First-principles data

compound, case, method, remark, "log10 relative uptake rate (H-terminated Si vs. Si3N4, 150 °C)", "log10 relative uptake rate (H-terminated Si vs. Si3N4, 250 °C)", "log10 relative uptake rate (H-terminated Si vs. Si3N4, 350 °C)"
"Si(100)-(2×1), with one H on each dimer atom versus amorphous Si3N4 with 4.3 NH2 and 4.3 NH per nm²", "initial uptake of SiH3(NSi2H6) with no inhibitor, precursor at 10 Pa", transition-state theory on rev-vdW-DF2//r2SCAN+rVV10 (no better than guessing on published processes), "this method missed its lab check on sticking probabilities; first steps on ideal surfaces, not a film's selectivity; one patch of a glass that a learned potential made; the slab has a lower form; this approach missed its lab check on selectivity; uptake on Si3N4 may be too low", -10.1, -8.1, -6.7